First-principles data

compound & symmetry & case & theory & remark & result \\
\hline
GeCr2VSeS5 & P1 & - & DFT (r2SCAN) & doubtful: it includes the strain energy of another functional's geometry & energy of mixing from GeCr2VSe6 and GeCr2VS6 in the R3 structure 9.718 meV/atom \\
Pt2CuAl(100) surface & I4/mmm & 4.0 Å thick film & DFT (LDA) & - & calculated band gap 0.00 eV \\
PtTe & R-3m & Se substituting for Pt, 1 in 14 & DFT (LDA) & doubtful: it includes the strain energy of another functional's geometry & substitution energy 0.96 eV \\
In3BiSe(100) surface & P2_1/m & 13.0 Å thick film & PET-OMAD-S (machine-learned potential) & - & surface energy 0.44 J/m2 \\
BeZn2SeTe2 & P3m1 & (11-20) surface, 6.1 Å film & hybrid DFT (HSE06) & - & surface energy 0.32 J/m2 \\
Mg6InAl & P4/mmm & - & PBEsol+SOC & - & density of states within about 0.4 eV of the Fermi level 0.417 states/eV per atom \\
RbKZn2P2 & P-3m1 & - & PBEsol+D3 & - & calculated band gap 0.74 eV \\
tetragonal InTe & I4/mcm & Sb substituting for In (4-fold site), 1 in 16 & DFT (r2SCAN) & - & mean distance from the doped site to its 4 nearest neighbours 2.972 Å \\
MgZr4Zn(110) surface & P4/mmm & 6.6 Å thick film & hybrid DFT (HSE06) & - & density of states within about 0.2 eV of the Fermi level 0.762 states/eV per atom \\
AuCu14Al & Amm2 & - & DFT (PBEsol) & - & density of states within about 0.4 eV of the Fermi level 0.309 states/eV per atom \\
Ag2Cu3 & P4/nmm & (001) surface, 16.4 Å film & hybrid DFT (HSE06) & doubtful: it includes the strain energy of another functional's geometry & surface energy 0.81 J/m2 \\
BaMo3Te3 & P63/m & (0001) surface, 4.6 Å film & DFT (PBEsol) & - & surface energy 0.77 J/m2 \\
MgSbSe2Br & - & slab model of the (110) surface, roughly 11 angstroms thick, using the ordered phase's crystallographic axes & mBEEF & - & ionization potential 6.17 eV \\
Hf4ZrS10 & P-3m1 & Sn_Hf defect (site 2 of 2), on 1 of 12 sublattice sites & r²SCAN+rVV10 & - & substitution energy 4.37 eV \\
Y2Co3Ge(10-10) surface & P6_3/mmc & 9.0 Å thick film & hybrid DFT (HSE06) & - & magnetic moment 0.65 μB/atom \\
Hf3FeRh2 & P4/mmm & Ag_Rh defect, on 1 of 8 sublattice sites & PBEsol+DMFT & - & largest lasting moment of a d shell in the paramagnet 0.583 μB; largest instantaneous moment of a d shell 1.757 μB \\
AuCu2In4(100) surface & C2/m & 7.1 Å thick film & hybrid DFT (HSE06) & - & density of states within about 0.2 eV of the Fermi level 0.276 states/eV per atom \\
SrNiF4 & - & slab model of the (010) surface, ca. 7 Å thick, in the ordered crystal's own setting, outermost F sites occupied by H & hybrid DFT (HSE06) & - & electron affinity 2.64 eV \\
InSb3S2Te4 & P1 & neutral Sb vacancy (site 2 of 3), 30-atom cell & rVV10 & - & mean outward shift of the defect site's first shell of neighbours -0.050 Å; largest shift of a host atom 0.855 Å \\
AgZnGaS3(010) surface & Cm & 3.8 Å thick film & hybrid DFT (HSE06) & - & electron affinity 3.18 eV \\
Al6N3P2As & Pm & Sn substituting for As, 1 in 4 & hybrid DFT (HSE06) & - & calculated widest gap near the Fermi level 0.427 eV; calculated gap between filled and empty levels 0.000 eV \\
Pb4CdSe2Te3 & Cm & S substituting for Se (next to 3 Cd and 3 Pb), 1 in 6 & DFT (LDA) & doubtful: it includes the strain energy of another functional's geometry & substitution energy -0.10 eV \\
Ag4Al5 & P-1 & - & PET-MAD-S 1.6 (machine-learned potential) & - & bulk modulus 95 GPa \\
IrB3(11-20) surface & P-6m2 & 5.8 Å thick film & DFT (PBEsol) & - & work function 5.57 eV \\
MoRuAl4 & Cmmm & - & DFT (LDA) & doubtful: it includes the strain energy of another functional's geometry & formation energy -0.34 eV/atom \\
SnSi2 & Pm & - & rev-vdW-DF2 & - & calculated widest gap near the Fermi level 0.280 eV; calculated gap between filled and empty levels 0.280 eV \\
CaCuF5 & C2/c & Y_Ca defect, on 1 of 4 sublattice sites & r²SCAN+D3(BJ)-ATM & not the ground state & net spin moment of the cell 7 μB; largest spin moment on one atom 1.186 μB \\
RhPdBi4(101) surface & P4/mmm & 11.6 Å thick film & DFT (r2SCAN) & - & work function 4.21 eV \\
WMoS2Se2 & - & Sb_Se defect (next to 2 Mo and 1 W) in a sheet, on 1 of 12 sublattice sites & DFT (PBEsol) & doubtful & work function 5.79 eV \\
WMoS2Te2 & P2/m & free-standing 2D crystal, 1-layer & rVV10 & - & calculated smallest direct gap 1.383 eV \\
GaAl2PAs2 & Immm & - & PET-OMAD-S (machine-learned potential) & - & formation energy -0.20 eV/atom \\
InAlPSb & Pmm2 & V_In⁰ defect (site 1 of 3), periodic cell with 24 atoms & AM05 & doubtful & net spin moment of the cell 0.098 μB; largest spin moment on one atom 0.012 μB \\